Simulation summary

Compound; System; Functional; Remark; Result
bare β-Ga2O3(010); "surface Ga atom (bonded to 5 O; 1.8 Å below the adsorbate-free surface's top heavy atom) beside reacted SiH2Cl2 (split into SiH2 (on O) and 2 × Cl (on Ga)), coverage 0.73 per nm²"; PBEsol ΔSCF on r2SCAN+rVV10 geometries; "its lab check passed, but had no case like this; the surface is metastable, as it has a lower form; other products may be lower"; core-level Ga 2p3/2 binding-energy shift (relative to the substrate's own line) 0.66 eV
bare GaN(10-10); "surface Ga atom (bonded to 3 N, and to N of the adsorbate; level with the adsorbate-free surface's top heavy atom; Ga-N 1.86 to 2.00 Å, Ga-adsorbate N 2.15 Å) beside the adsorbed product of the step NH3 → NH2* + H* (NH3 dissociates at a bond to H), coverage 1.01 per nm²"; PBEsol ΔSCF on r2SCAN+rVV10 geometries; "its lab check passed, but had no case like this; the product may have lower forms"; core-level Ga 2p3/2 binding-energy shift (relative to the substrate's own line) 0.30 eV
bare GaAs (110) substrate; "surface Ga atom (bonded to 3 As, and to O of the adsorbate; 0.5 Å below the adsorbate-free surface's top heavy atom) beside intact adsorbed iPrOH, at a coverage of 0.74/nm²"; PBEsol ΔSCF on r2SCAN+rVV10 geometries; its lab check passed, but had no case like this; core-level Ga 2p3/2 binding-energy shift (relative to the substrate's own line) 0.16 eV
bare monoclinic ZrO2(-111); Ga atom (bonded to 3 C, and to O of the surface) of intact adsorbed GaMe3, coverage 0.75 per nm²; PBEsol ΔSCF on r2SCAN+rVV10 geometries; not checked against measurements; core-level Ga 2p3/2 binding-energy shift (relative to Ga bonded to 3 C in gaseous GaMe3) -1.64 eV
clean Si(111) 2×2, adatom/rest-atom reconstructed; "Ga atom (in C2H6Ga; bonded to 2 C, and to Si of the surface) of reacted GaMe3 (split into C2H6Ga (on Si) and CH3 (on Si)), at a coverage of 0.65/nm²"; HSE06 ΔSCF on r2SCAN+rVV10 geometries; "not checked against measurements; the real surface's full reconstruction is left out; other products may be lower"; core-level Ga 2p3/2 binding-energy shift (relative to Ga bonded to 3 C in gaseous GaMe3) -1.11 eV
amorphous InGaZnO4 with 6.9 OH per nm²; "surface Ga atom (bonded to 3 O, and to N of the adsorbate; 1.1 Å below the adsorbate-free surface's top heavy atom) beside the adsorbed product of the step O-Hf(NEtMe)3* + H2O → O-Hf(NEtMe)2(OH)* + HNEtMe (earlier: Hf(NEtMe)4 binds at O-H and loses NEtMe as HNEtMe), coverage 0.86 per nm²"; r2SCAN ΔSCF on r2SCAN+rVV10 geometries; "its lab check passed, but had no case like this; one small patch, and a learned potential made the glass; the surface is metastable, as it has a lower form; the product may have lower forms"; "core-level Ga 2p3/2 binding-energy shift (relative to the substrate's own line) 0.19 eV; initial-state part of the Ga 2p3/2 shift (relative to the substrate's own line) 0.03 eV; final-state (screening) part of the Ga 2p3/2 shift (relative to the substrate's own line) 0.16 eV"